Calculations on ZnPtF6 (R-3, rhombohedral) with DFT-HSE06 yield a magnetization M of 0.00 μB per atom.